First-principles data

NbTaPbBaO6 [I4/mmm]
functional: MACE-MPA-0 (machine-learned potential)
bulk modulus: 166 GPa

NiCoY6Te2 [Pm]
functional: MACE-MPA-0 (machine-learned potential)
bulk modulus: 53 GPa

Au4CaP2 [P42/mnm]
functional: PET-MAD-S 1.6 (machine-learned potential)
bulk modulus: 92 GPa

Au3Na2KC6 [C2/m]
functional: GGA-PBEsol
bulk modulus: 45 GPa

FeCd4OTe2Se2 [C2]
functional: SevenNet-l3i5 (machine-learned potential)
bulk modulus: 42 GPa

YSc2GaO [Cmcm]
functional: r²SCAN
bulk modulus: 94 GPa

Al2SrGe2O8 [P-3]
functional: MACE-MPA-0 (machine-learned potential)
bulk modulus: 80 GPa

Al4AsP3 [Pm-3m]
functional: DFT-LDA
bulk modulus: 104 GPa

ordered MgTe0.75S0.25 [Cm]
functional: PET-OMAD-S (machine-learned potential)
bulk modulus: 38 GPa

ordered ZrRhSb0.75As0.25 [P-43m]
functional: GGA-PBEsol
bulk modulus: 154 GPa

Fe2NbTi3 [P4/mmm]
functional: MACE-MPA-0 (machine-learned potential)
bulk modulus: 166 GPa

RbFr2Sb [P63/mmc]
functional: PET-MAD-S 1.6 (machine-learned potential)
bulk modulus: 13 GPa

Sr4SeSI4 [C2/m]
functional: r2SCAN+D3(BJ)
bulk modulus: 18 GPa

C40 TaGe2
functional: HSE
bulk modulus: 169 GPa

Sc2Ga3AlN6 [C2/m]
functional: MACE-MPA-0 (machine-learned potential)
bulk modulus: 210 GPa

YNaSSe [R3m]
functional: MACE-MPA-0 (machine-learned potential)
bulk modulus: 38 GPa